{"formula": "rhombohedral Sc4RhPt2Pd", "sg": "R-3m, No. 166", "xc": "DFT-PBEsol", "DOS near EF (about ±0.2 eV) [states/eV per atom]": 0.607}
{"formula": "rhombohedral FeCo4Ga3", "sg": "R-3m, No. 166", "case": "-2% (0001) biaxial strain", "xc": "DFT-r2SCAN", "DOS near EF (about ±0.2 eV) [states/eV per atom]": 0.429, "degree of spin polarisation around EF [%]": 17.57, "maximum local spin moment [μB]": 2.909}
{"formula": "orthorhombic Ta3PbC", "sg": "Cmcm, No. 63", "xc": "DFT-r2SCAN", "DOS near EF (about ±0.2 eV) [states/eV per atom]": 0.525, "arithmetic mean of the Voigt and Reuss shear moduli [GPa]": 60.37, "aggregate Young's modulus Y (VRH) [GPa]": 158.6, "Hill-averaged Poisson ratio": 0.314, "polycrystalline longitudinal sound velocity [km/s]": 3.869, "transverse elastic wave velocity in the polycrystal [km/s]": 2.015}
{"formula": "tetragonal La2Ru2GaSi", "sg": "P4mm, No. 99", "case": "cell parameters taken from La2Ru2SnSi", "xc": "HSE12s+SOC", "DOS near EF (about ±0.2 eV) [states/eV per atom]": 0.753}
{"formula": "tetragonal Ru8Si", "sg": "I4/mmm, No. 139", "case": "+2.4% uniaxial strain parallel to [110]", "xc": "DFT-HSE06", "DOS near EF (about ±0.2 eV) [states/eV per atom]": 0.638, "strain energy per atom [meV per atom]": 8.545, "uniaxial stress σ (positive in tension) [GPa]": 8.593}
{"formula": "trigonal PtIrNi", "sg": "P3m1, No. 156", "case": "cell parameters taken from PtCoNi", "xc": "DFT-HSE06", "DOS near EF (about ±0.2 eV) [states/eV per atom]": 0.899}
{"formula": "hexagonal Y3RhPd2Ga3", "sg": "P-62m, No. 189", "xc": "DFT-r2SCAN", "DOS near EF (about ±0.2 eV) [states/eV per atom]": 0.669}
{"formula": "trigonal MoW2Se3Te3", "sg": "P3m1, No. 156", "case": "under an applied pressure of 3 GPa", "xc": "DFT-HSE06", "DOS near EF (about ±0.2 eV) [states/eV per atom]": 0.220}
{"formula": "HfTiRh6", "sg": "P4/mmm", "case": "-1.2% biaxial strain in the (001) plane", "xc": "DFT-PBEsol", "DOS near EF (about ±0.2 eV) [states/eV per atom]": 0.916, "strain energy per atom [meV per atom]": 5.074, "average in-plane normal stress (+ tensile, − compressive) [GPa]": -4.640}
{"formula": "orthorhombic CoPtNiSi3", "sg": "Pmm2, No. 25", "case": "-2.4% uniaxial strain parallel to [100]", "xc": "DFT-r2SCAN", "DOS near EF (about ±0.2 eV) [states/eV per atom]": 0.524, "strain energy per atom [meV per atom]": 1.046, "uniaxial stress σ (positive in tension) [GPa]": -0.558}
{"formula": "monoclinic NbWMoS6", "sg": "Cm, No. 8", "xc": "optB88-vdW", "DOS near EF (about ±0.2 eV) [states/eV per atom]": 0.325}
{"formula": "tetragonal Nb2Mn3Al", "sg": "P4/mmm, No. 123", "xc": "BLYP", "DOS near EF (about ±0.2 eV) [states/eV per atom]": 1.051, "degree of spin polarisation around EF [%]": -73.79, "maximum local spin moment [μB]": 1.072}
{"formula": "monoclinic Co2Pt2NiAl", "sg": "C2/m, No. 12", "xc": "MS-B86bl", "remark": "doubtful: the cells may be in different spin or electronic states, so their differences needn't come from the stated change", "DOS near EF (about ±0.2 eV) [states/eV per atom]": 0.648, "degree of spin polarisation around EF [%]": -35.41, "maximum local spin moment [μB]": 1.711}
{"formula": "monoclinic HfCr2TiN2", "sg": "Pm, No. 6", "xc": "DFT-r2SCAN", "remark": "doubtful", "DOS near EF (about ±0.2 eV) [states/eV per atom]": 0.353, "degree of spin polarisation around EF [%]": -14.38, "maximum local spin moment [μB]": 1.742}
{"formula": "rhombohedral Cu3AuSn6", "sg": "R-3m, No. 166", "case": "-3% uniaxial strain parallel to [0001]", "xc": "DFT-PBEsol", "DOS near EF (about ±0.2 eV) [states/eV per atom]": 0.397, "strain energy per atom [meV per atom]": 4.673, "uniaxial stress σ (positive in tension) [GPa]": -2.341}
{"formula": "monoclinic Cr2Mn", "sg": "C2/m, No. 12", "xc": "DFT (LDA)", "DOS near EF (about ±0.2 eV) [states/eV per atom]": 1.283}
{"formula": "rhombohedral phosphorus", "case": "+1% uniaxial strain parallel to [1-100]", "xc": "r2SCAN+D3(BJ)", "DOS near EF (about ±0.2 eV) [states/eV per atom]": 0.141, "strain energy per atom [meV per atom]": 0.553, "uniaxial stress σ (positive in tension) [GPa]": 1.287}
{"formula": "CoNi4Al5", "sg": "P3m1", "case": "at 2 GPa", "xc": "MS1", "DOS near EF (about ±0.2 eV) [states/eV per atom]": 0.533, "degree of spin polarisation around EF [%]": -20.95, "maximum local spin moment [μB]": 1.507}
{"formula": "tetragonal Ca2CrO4", "sg": "I4/mmm, No. 139", "case": "[110], [001] shear strain component = +4.5%", "xc": "PBEsol+SOC", "DOS near EF (about ±0.2 eV) [states/eV per atom]": 0.342, "maximum local spin moment [μB]": 1.665, "max. abs. orbital moment on a single atom [μB]": 0.034}
{"formula": "cubic nickel germanide (NiGe)", "sg": "P2_13, No. 198", "case": "+2% uniaxial strain parallel to [111]", "xc": "OFR2", "remark": "doubtful: the average over energy may be far from the value at the Fermi level itself, and can even change the other way", "DOS near EF (about ±0.2 eV) [states/eV per atom]": 0.421}
{"formula": "orthorhombic Ca2Ni2Cu", "sg": "Immm, No. 71", "xc": "PBEsol+SOC", "DOS near EF (about ±0.2 eV) [states/eV per atom]": 0.495}
{"formula": "orthorhombic La2Al2Ge", "sg": "Cmcm, No. 63", "xc": "DFT-r2SCAN", "DOS near EF (about ±0.2 eV) [states/eV per atom]": 0.700}
{"formula": "tetragonal IrPdGe", "sg": "P4/nmm, No. 129", "case": "+2% biaxial strain parallel to (100), zero out-of-plane strain", "xc": "DFT-r2SCAN", "DOS near EF (about ±0.2 eV) [states/eV per atom]": 0.601, "strain energy per atom [meV per atom]": 14.24, "average in-plane normal stress (+ tensile, − compressive) [GPa]": 6.934}
{"formula": "beta-MoGe2", "sg": "I4/mmm", "case": "+1.2% biaxial strain in the (100) plane", "xc": "WC", "DOS near EF (about ±0.2 eV) [states/eV per atom]": 0.275, "Fermi velocity averaged over the Fermi surface [10⁵ m/s]": 3.942, "strain energy per atom [meV per atom]": 4.852, "average in-plane normal stress (+ tensile, − compressive) [GPa]": 4.066}